First-principles data

compound; symmetry; case; method; remark; surface formation energy [J m⁻²]
La3Cu2Zn (110); P4/mmm; 5.1 Å slab; DFT-PBEsol; -; 0.90
Fe2Pt2Ni3; C2/m; (100) surface, 12.2 Å film; DFT (r2SCAN); doubtful: it includes the strain energy of another functional's geometry; 2.36
MoAl (100); P4/nmm; 6.4 Å slab; HSEsol; doubtful: it includes the strain energy of another functional's geometry; 2.95
Zr2PdAl; P4/mmm; (110) surface, 6.4 Å film; DFT (LDA); doubtful: it includes the strain energy of another functional's geometry; 1.93
Ag4SnSe5; I4/m; (001) surface, 8.2 Å film; DFT (r2SCAN); -; 0.39
MnCoPtGa (110); F-43m; 8.4 Å slab; DFT (LDA); doubtful: it includes the strain energy of another functional's geometry; 2.24
KRh2As2 (101); I4/mmm; 11.4 Å slab; MS0; doubtful: it includes the strain energy of another functional's geometry; 0.98
CaRu2C2; I4/mmm; (100) surface, 5.7 Å film; HISS+SOC; doubtful: it includes the strain energy of another functional's geometry; 1.45
LaIrRhSnP; P4/nmm; (100) surface, 8.2 Å film; hybrid DFT (HSE06); doubtful: it includes the strain energy of another functional's geometry; 1.09
BaCo2F6; P-31m; (11-20) surface, 8.0 Å film; hybrid DFT (HSE06); -; 0.49
Au6Ag2Zn3 (100); C2/m; 9.2 Å slab; HSE03; doubtful: it includes the strain energy of another functional's geometry; 0.98
CoNi2Al4; R-3m; (0001) surface, 6.5 Å film; HISS; doubtful: it includes the strain energy of another functional's geometry; 1.91
Fe2Pd8Au (001); C2/m; 11.8 Å slab; HSE12; doubtful: it includes the strain energy of another functional's geometry; 1.65
ScAu2Zn2Ga (10-10); P-3m1; 11.6 Å slab; hybrid DFT (HSE06); doubtful: it includes the strain energy of another functional's geometry; 1.06
α-cristobalite germanium(IV) oxide (100); P4_12_12; 12.5 Å slab; PBEsol+D3(BJ); doubtful: it includes the strain energy of another functional's geometry; 0.50
Pd4BiAs3; Imm2; (010) surface, 12.0 Å film; TM; doubtful: it includes the strain energy of another functional's geometry; 1.28
RuNi2Ga3 (110); P4/mmm; 8.5 Å slab; DFT-PBEsol; -; 1.44
Mg5Cu (10-10); P-62m; 4.6 Å slab; DFT-PBEsol; -; 0.87
W7Ag; Cmmm; (010) surface, 6.6 Å film; hybrid DFT (HSE06); doubtful: it includes the strain energy of another functional's geometry; 3.29
silver mercuric iodide (101); I-42m; 22.6 Å slab; DFT (LDA); doubtful: it includes the strain energy of another functional's geometry; 0.15
Mg2La3Au3Sn; Amm2; (010) surface, 13.1 Å film; MACE-MPA-0 (machine-learned potential); -; 0.93
AuAg4In (100); Cmmm; 8.2 Å slab; PET-OMat-S (machine-learned potential); -; 0.80
bismuth(III) fluoride (0001); P-3c1; 7.2 Å slab; DFT (LDA); doubtful: it includes the strain energy of another functional's geometry; 0.57
Y7Pd2S2 (010); Imm2; 22.3 Å slab; DFT-PBEsol; -; 1.51
RhAl8 (110); I4/mmm; 11.9 Å slab; hybrid DFT (HSE06); doubtful: it includes the strain energy of another functional's geometry; 1.09
RuCo2Ni2Al5 (11-20); Cm; 8.1 Å slab; HISS; doubtful: it includes the strain energy of another functional's geometry; 2.10
Ti2TaNbC4 (110); P4mm; 4.4 Å slab; GAM; doubtful: it includes the strain energy of another functional's geometry; 1.47
RbNbAsO5Cl (100); P4/nmm; 10.0 Å slab; r2SCAN+D3(BJ)-ATM; -; 0.60
TaNbGe4; C2/m; (110) surface, 9.4 Å film; DFT-PBEsol; -; 1.88
Fe4Rh5Zn (110); P4/mmm; 8.4 Å slab; hybrid DFT (HSE06); doubtful: it includes the strain energy of another functional's geometry; 2.13
Sr3AuIn3Ge2 (10-10); P-62m; 6.5 Å slab; PET-OMAD-S (machine-learned potential); -; 0.79
SrNiIn4 (110); Cmcm; 12.9 Å slab; PET-OMat-S (machine-learned potential); -; 0.63